DFT results

We ran PBEsol on In2B2P3Sb (space group R3m) and found that its Debye temperature from elastic constants is 364.0 K.